Calculated properties

When aluminum replacing silicon adjacent to a nitrogen monovacancy in disilicon dinitride oxide (No. 36) (in its lowest form at each charge) is calculated with r2SCAN (remark: not checked against measurements), the relaxation volume in charge state 0 is -0.4 Å3, the slope of the defect formation energy versus biaxial strain in the (001) plane (tensile positive) for charge state 0 is -33 meV/% and the formation energy change per unit tensile strain under [100] uniaxial stress, defect charge 0 is -27 meV/%.

We ran HSE06 on magnesium replacing aluminum adjacent to sulfur replacing nitrogen in aluminium nitride (in its lowest form at each charge) (remark: not checked against measurements) and found that its relaxation volume in charge state 0 is 16.0 Å3, its slope of the defect formation energy versus biaxial strain in the (001) plane (tensile positive) for charge state 0 is -361 meV/% and its formation energy change per unit tensile strain under [100] uniaxial stress, defect charge 0 is -128 meV/%.

We ran DD-r²SCAN on F on O's site next to a vacancy of O in ZrSiO4 (I41/amd) (in its lowest form at each charge) (remark: not checked against measurements) and found that its relaxation volume in charge state +1 with the Fermi level at the valence band maximum is -2.7 Å3, its relaxation volume ΔV$_{rel}$ of the +1 charge state, Fermi energy at the conduction band edge is 1.6 Å3, its change in formation energy per unit tensile biaxial strain in the (001) plane for charge state +1 with the Fermi level at the valence band maximum is 36 meV/%, its dE_f/dε for uniaxial stress ∥ [100] (ε > 0 in tension, q = +1, E$_F$ = E$_{VBM}$, min. over orientations) is -18 meV/% and its maximum strain derivative of the defect formation energy over orientations, uniaxial tension along [100], charge state +1, Fermi level at the VBM is 53 meV/%.

When Zn on Ga's site next to interstitial H in CuAu-I ordered InGaAs2 (P-4m2) (an ordered alloy, in its lowest form at each charge) is calculated with r2SCAN (remark: not checked against measurements), the relaxation volume in charge state 0 is 10.7 Å3, the slope of the defect formation energy versus biaxial strain in the (001) plane (tensile positive) for charge state 0 is -63 meV/%, the minimum strain derivative of the defect formation energy over orientations, uniaxial tension along [100] of the tetragonal cell, charge state 0 is -47 meV/% and the max ∂E$_{form}$/∂ε for uniaxial stress along tetragonal [100], tension positive, maximum taken over orientations, charge state q = 0 is -15 meV/%.

When lanthanum replacing zirconium adjacent to hydrogen in an interstitial position in m-zirconium(IV) oxide (in its lowest form at each charge) is calculated with HSE06 (remark: not checked against measurements), the relaxation volume in charge state 0 is 16.7 Å3, the slope of the defect formation energy versus biaxial strain in the (001) plane (tensile positive) for charge state 0 is -271 meV/% and the formation energy change per unit tensile strain under [100] uniaxial stress, defect charge 0 is -114 meV/%.

When tin replacing silicon adjacent to copper in an interstitial position in alpha-quartz silicon(IV) oxide (No. 154) (in its lowest form at each charge) is calculated with r2SCAN (remark: not checked against measurements), the relaxation volume in charge state +1 with the Fermi level at the valence band maximum is 22.4 Å3, the relaxation volume ΔV$_{rel}$ of the +1 charge state, Fermi energy at the conduction band edge is 37.3 Å3, the change in formation energy per unit tensile biaxial strain in the (001) plane for charge state +1 with the Fermi level at the valence band maximum is -105 meV/%, the dE_f/dε for uniaxial stress ∥ [100] (ε > 0 in tension, q = +1, E$_F$ = E$_{VBM}$, min. over orientations) is -86 meV/% and the maximum strain derivative of the defect formation energy over orientations, uniaxial tension along [100], charge state +1, Fermi level at the VBM is 4 meV/%.

We ran DD-r²SCAN on Sb on Si's site next to interstitial C in diamond cubic Si (Fd-3m) (in its lowest form at each charge) and found that its relaxation volume in charge state 0 is 18.8 Å3, its minimum dE_f/dε over defect orientations for biaxial tensile strain in the (001) plane, charge state 0 is -241 meV/%, its largest (most positive or least negative) strain derivative of the formation energy among defect orientations, (001) biaxial tension, q = 0 is 40 meV/%, its strain derivative of the defect formation energy for uniaxial stress along [110] (tensile strain positive), charge state 0, minimum over defect orientations is -122 meV/% and its strain sensitivity of the defect formation energy under [110] uniaxial tensile stress, signed maximum over orientations (q = 0) is 56 meV/%.

We ran HSE06 on Zn on In's site next to a vacancy of O in bixbyite In2O3 (Ia-3) (in its lowest form at each charge) (remark: not checked against measurements) and found that its relaxation volume in charge state +1 with the Fermi level at the valence band maximum is -1.6 Å3, its relaxation volume ΔV$_{rel}$ of the +1 charge state, Fermi energy at the conduction band edge is 4.4 Å3, its (dE_f/dε_∥)_min over orientations, (001) biaxial strain, tension positive, q = +1, E$_F$ = E$_{VBM}$ is 11 meV/%, its maximum dE_f/dε over defect orientations for biaxial tensile strain in the (001) plane, q = +1, E$_F$ at the VBM is 23 meV/%, its dE_f/dε for uniaxial stress ∥ [110] (ε > 0 in tension, q = +1, E$_F$ = E$_{VBM}$, min. over orientations) is -27 meV/% and its maximum strain derivative of the defect formation energy over orientations, uniaxial tension along [110], charge state +1, Fermi level at the VBM is 38 meV/%.

When Cu on Zn's site next to In on Zn's site in wurtzite ZnO (P63mc) (in its lowest form at each charge) is calculated with r2SCAN (remark: not checked against measurements), the relaxation volume in charge state +1 with the Fermi level at the valence band maximum is 8.5 Å3, the relaxation volume ΔV$_{rel}$ of the +1 charge state, Fermi energy at the conduction band edge is 10.2 Å3, the change in formation energy per unit tensile biaxial strain in the (001) plane for charge state +1 with the Fermi level at the valence band maximum is -125 meV/%, the dE_f/dε for uniaxial stress ∥ [100] (ε > 0 in tension, q = +1, E$_F$ = E$_{VBM}$, min. over orientations) is -55 meV/% and the maximum strain derivative of the defect formation energy over orientations, uniaxial tension along [100], charge state +1, Fermi level at the VBM is -20 meV/%.

When Al on Ge's site next to a vacancy of O in rutile GeO2 (P42/mnm) (in its lowest form at each charge) is calculated with DD-r²SCAN (remark: not checked against measurements), the relaxation volume in charge state +1 with the Fermi level at the valence band maximum is 1.2 Å3, the relaxation volume ΔV$_{rel}$ of the +1 charge state, Fermi energy at the conduction band edge is 9.6 Å3, the change in formation energy per unit tensile biaxial strain in the (001) plane for charge state +1 with the Fermi level at the valence band maximum is -12 meV/% and the dE^f/dε under [100] uniaxial tension, charge state +1, E$_F$ = E$_V$ is -3 meV/%.

When oxygen replacing arsenic adjacent to tin replacing gallium in gallium monoarsenide (in its lowest form at each charge) is calculated with HSE06, the relaxation volume in charge state 0 is -11.5 Å3, the slope of the defect formation energy versus biaxial strain in the (001) plane (tensile positive) for charge state 0 is 60 meV/%, the strain derivative of the defect formation energy for uniaxial stress along [110] (tensile strain positive), charge state 0, minimum over defect orientations is -23 meV/% and the strain sensitivity of the defect formation energy under [110] uniaxial tensile stress, signed maximum over orientations (q = 0) is 81 meV/%.

We ran DD-r²SCAN on S on O's site next to a vacancy of O in monoclinic HfO2 (P21/c) (in its lowest form at each charge) (remark: not checked against measurements) and found that its relaxation volume in charge state 0 is 1.8 Å3, its slope of the defect formation energy versus biaxial strain in the (001) plane (tensile positive) for charge state 0 is -250 meV/% and its formation energy change per unit tensile strain under [100] uniaxial stress, defect charge 0 is -16 meV/%.